First-principles data

glassy InGaZnO4, O atom (bonded to 2 In, 1 Ga and 1 Zn; 3.61 Å from the defect) at an O vacancy holding one H (charge +1; as H on metal; the missing O was bonded to 3 In and 1 Ga; nearest metals Ga at 1.9 Å, In at 2.2 Å, In at 2.4 Å, In at 2.6 Å and Ga at 3.6 Å) | r2SCAN (remark: not checked against measurements; a learned potential made the glass; without the cell's charged background, about 0.2 eV higher per unit of positive charge; with the core hole its sign may differ) | O 1s binding energy shift without final-state effects, relative to the O average in the defect-free film: 0.05 eV | initial-state O 1s core-level binding energy shift relative to the same atom in the defect-free structure: 0.10 eV